Simulation summary

Within B3LYP-D4/C-PCM, the third transition state in the aqueous cleavage of the Si-O bond of Si(OH)3-OHf(OH)3 (a cluster model of a silicate of Hf) by acid hydrolysis with H3O⁺ (3 further explicit waters, etchant at 1 mol/L, associative path; at this point: Si-O breaks) is found to have a Si-O distance (bond to the leaving group) of 2.289 Å and a magnitude of the imaginary frequency of 160 cm-1.

gaseous InClI2 (name: chlorodiiodoindium) was studied in ωB97X-D3(BJ), where its harmonic wavenumber (mode 1 of 6 in ascending order) equals 52 cm-1, its harmonic wavenumber (mode 2 of 6 in ascending order) equals 78 cm-1, its harmonic wavenumber (mode 3 of 6 in ascending order) equals 81 cm-1, its harmonic wavenumber (mode 4 of 6 in ascending order) equals 194 cm-1, its harmonic wavenumber (mode 5 of 6 in ascending order) equals 263 cm-1 and its harmonic wavenumber (mode 6 of 6 in ascending order) equals 389 cm-1.

Within B2GP-PLYP-D3(BJ)//ωB97X-D3(BJ), electron-impact dissociative attachment of CClI2 gas forming CClI and I⁻ (remark: not checked against measurements) is found to have a thermochemical threshold energy at 0 K of -1.04 eV.

dissociation of adsorbed SiN(CH3)2 into adsorbed N(CH3)2 and an adsorbed Si atom on Si-terminated Mo5Si3(110) was studied in r2SCAN+rVV10//rev-vdW-DF2 (remark: not checked against measurements), where its reaction energy (each species adsorbed separately) equals 0.10 eV.

a wurtzite-type Al0.67Sc0.33N(0001) capacitor with Ti-terminated TiN(111) electrodes at zero bias (10 cation planes thick, ordered alloy with zigzag chains of the rarer cation, rock-salt TiN strained to fit the film, abrupt single-domain model) was studied in r2SCAN+rVV10 (remark: the same calculation in HSE06 missed its lab check; the electrode is strained by up to 5.6%), where its electron barrier (interface that the polarization points away from) equals 0.70 eV, its electron barrier (interface that the polarization points toward) equals 1.79 eV, its hole barrier (interface that the polarization points away from) equals 2.68 eV and its hole barrier (interface that the polarization points toward) equals 1.59 eV.

Within ωB97M-V//ωB97X-D3(BJ), the gas-phase dissociation FeH2(CO)4 → FeH2(CO)3 + CO (remark: not checked against measurements) is found to have a bond dissociation energy at 0 K of 1.76 eV.

The reaction N-H* + SiMe3(NMe2) → N-SiMe2(NMe2)* + CH4 (first ligand exchange) on β-Si3N4(0001) terminated with 6.0 NH2 and 6.0 NH groups per nm² (1.50 nm² cell) was studied in rev-vdW-DF2//r2SCAN+rVV10 (remark: not checked against measurements), where its adsorption energy before reaction (negative if bound) equals -0.50 eV, its reaction energy (from the separated reactants to the separated products) equals -0.99 eV, its reaction energy (from the separated reactants to the separated products, at the best site found) equals -1.07 eV, its reaction energy (from the separated reactants to the adsorbed products, before desorption) equals -1.01 eV and its desorption energy of the gaseous product equals 0.01 eV.

the third transition state in the aqueous cleavage of the Ge-N bond of Ge(OH)3-NH2 (a cluster model of the oxidised surface of a nitride of Ge) by OH⁻ (3 further explicit waters, etchant at 1 mol/L, associative path; at this point: H transfer) was studied in ωB97M-V/SMD//B3LYP-D4, where its Ge-N Wiberg bond order (bond to the leaving group) equals 0.40, its intrinsic atomic orbital charge on the central Ge equals 1.67 e and its intrinsic atomic orbital charge on the leaving N equals -0.75 e.

The reaction Si-H + H2O → Si-OH + H2 of one molecule with one Si-H bond in hydrogenated amorphous silicon carbonitride (SiCN:H) with 39% H (modelled as Si36N22C28H54) (at one 1.5 Å bond picked for a low transition state, with the attacked Si bonded to 1 H, 1 N and 2 C, and the leaving H to 1 Si) was studied in rev-vdW-DF2 on r2SCAN+rVV10 geometries (remark: the same calculation in r2SCAN+rVV10 missed its lab check on reaction energies; the glass is a bond-switching model), where its reaction energy (from the free gas and the empty glass, with the by-product removed to the gas, negative if favourable) equals -1.07 eV.

Within transition-state theory on r2SCAN+rVV10, the reaction [C3H9O3Si]* + HfCp(NMe2)3 → NMe2* + [C3H9O3Si]Hf(C5H5)(NMe2)2* (HfCp(NMe2)3 = (cyclopentadienyl)tris(dimethylamido)hafnium) at a full inhibitor layer of trimethoxy(phenyl)silane (bound by SiPh(OMe)3 → SiC9H13O3* + ½ H2; 1.3 per nm²) on bare W(110) (1.48 nm² cell, gas at 10 Pa) (remark: not checked against measurements; a product has no bond to the surface, and might desorb; other bonds change too; with estimated vibrations) is found to have a log10 of the net rate per site in s⁻¹, ignoring competing reactions (150 °C) of -21.0, a log10 of the net rate per site in s⁻¹, ignoring competing reactions (250 °C) of -18.4 and a log10 of the net rate per site in s⁻¹, ignoring competing reactions (350 °C) of -16.5.

Within ωB97M-V//ωB97X-D3(BJ), the gas-phase dissociation Au(NH3)⁻ (in loosely held pieces) → Au⁻ + NH3 (remark: not checked against measurements; unsure, as CCSD(T) disagrees) is found to have a dissociation energy at 0 K of 0.29 eV.

Within DFT (PBEsol), wurtzite AlN alloyed with Sc at 16.7% of the cation sites (stress-free, one quasi-random Al40Sc8N48 cell, uniform polarization reversal through the layered hexagonal structure) (remark: not checked against measurements) is found to have a switching barrier of 116.0 meV per formula unit and an energy of the reversed state relative to the start, with the dopants left in place of 0.9 meV per formula unit.

CoSi(100) slab with Co/Si termination and a SiH3 adsorbate layer (1.17 nm² cell) was studied in rev-vdW-DF2, where its work function (6.8 per nm²) equals 4.80 eV, its mean Bader charge per adsorbate (6.8 per nm²) equals 0.06 e, its work function (8.5 per nm²) equals 4.68 eV and its mean Bader charge per adsorbate (8.5 per nm²) equals -0.01 e.

wurtzite ZnO with Ca on 8.33% of the cation sites ((0001) film at -2% biaxial strain, one quasi-random Zn44Ca4O48 cell) was studied in HSE06 on r2SCAN+rVV10 geometries (remark: this method missed its lab check), where its calculated band gap (counting any defect levels) equals 2.76 eV.

Within r2SCAN on HSE06 geometries, interstitial O in alpha-Al2O3 in R-3c (charge -1, spin 1/2, about C2 symmetry) (remark: this charge is never the stable one) is found to have a net spin on all the Al atoms of -0.01 electrons and a net spin on all the O atoms of 1.02 electrons.

WC-type MoP was studied in RPBE + Boltzmann transport (remark: the same calculation in r2SCAN missed its lab check), where its electron mean free path at 295 K, as ρλ over the phonon-limited resistivity (along a) equals 10.1 nm, its electron mean free path at 295 K, as ρλ over the phonon-limited resistivity (along c) equals 9.72 nm, its current-weighted electron mean free path at 295 K (along a) equals 10.3 nm and its current-weighted electron mean free path at 295 K (along c) equals 10.4 nm.

polar orthorhombic (Pca21) Hf0.5Zr0.5O2 with Ti on 18.8% of the cation sites (stress-free, one quasi-random Hf13Zr13Ti6O64 cell) was studied in DFT (PBEsol) (remark: not checked against measurements), where its calculated band gap (counting any defect levels) equals 2.76 eV.

aqueous [Mn(HO2)(OH)(H2O)4] (octahedral, sextet, ligand bound by 1 O, protonated at O; ligand, in any protonation state: peroxide) was studied in B3LYP-D4/C-PCM with 12 explicit outer waters, where its mean bond length from Mn to the ligand's O equals 2.182 Å, its mean bond length from Mn to hydroxide equals 2.121 Å, its mean bond length from Mn to water equals 2.272 Å, its number of hydrogen bonds donated to the outer waters equals 9 and its number of hydrogen bonds accepted from the outer waters equals 7.

Within r2SCAN+rVV10, the reaction Si-O + NH3 → Si-NH2 + H-O of one molecule with one Si-O bond in organosilicate glass (SiCOH) with two methyl groups to three Si (modelled as Si27C18O45H54) (at one 1.61 Å bond picked as typical, with the attacked Si bonded to 4 O, and the leaving O to 2 Si at an angle of 139° to the bond, in the product) (remark: the glass is a bond-switching model) is found to have a Bader charge of the attacked Si of 3.23 e, a Bader charge of the leaving O of -1.47 e, a Bader charge of the molecule's N of -1.63 e and a Bader charge of the transferred H of 0.64 e.

Within rev-vdW-DF2, the reaction MoI* → Mo* + I* on Mo(111) (remark: this method puts whole depositions too far uphill) is found to have a reaction energy (each species adsorbed separately) of -0.11 eV.

An O atom (of a hydroxyl; neighbours In at 2.12 Å (which has 5 O), In at 2.40 Å (5 O); H at 0.979 Å; 0.98 Å from the defect) at interstitial H (charge +1; as a hydroxyl; nearest metals In at 2.6 Å, In at 2.6 Å, In at 3.0 Å, Ga at 3.0 Å and Zn at 3.3 Å) in low-density amorphous structure of InGaZnO4 at 4.75 grams per cubic centimetre (1 eV broadening, energy scale calibrated to ZnO's measured peak) was studied in LAK with a full core hole on r2SCAN geometries (remark: such values missed their lab check; a learned potential made the glass), where its onset of the O K-edge absorption (where the cross-section reaches 0.25 Mb) equals 532.80 eV, its centroid of the O K-edge absorption (over 528 to 548 eV) equals 538.92 eV, its peak energy of the O K-edge absorption (1st of 2 peaks) equals 535.8 eV and its peak energy of the O K-edge absorption (2nd of 2 peaks) equals 538.3 eV.

hexagonal LuAuAl intermetallic in P-62m (r2SCAN structure) was studied in LAK + Boltzmann transport with a constant mean free path (remark: not checked against measurements), where its transverse orbital magnetoresistance Δρ/ρ (averaged over three axes, with field times mean free path at 100 T nm) equals 2.1 %, its transverse orbital magnetoresistance Δρ/ρ (averaged over three axes, with field times mean free path at 1000 T nm) equals 41 %, its longitudinal orbital magnetoresistance Δρ/ρ (averaged over three axes, with field times mean free path at 100 T nm) equals 0.86 % and its longitudinal orbital magnetoresistance Δρ/ρ (averaged over three axes, with field times mean free path at 1000 T nm) equals 14 %.

Within rev-vdW-DF2, atomic Cl on Co(0001) is found to have a shortest bond from adsorbate Cl to surface Co of 2.33 Å.

Within PBEsol + a wind-force scattering model, the hop of a host Zr atom into an adjacent Zr vacancy in orthorhombic ZrSi2 (zirconium silicide) in Cmcm (3.64 Å jump with fractional vector 0, -0.21, -0.5) (remark: the same calculation in r2SCAN missed its lab check; another atom leaves its site on the way; its sign is often wrong in transition metals) is found to have an electron-wind coefficient K, the wind's effective charge times the resistivity (negative if pushed along the electron flow) (current along the jump) of 172 μΩ cm.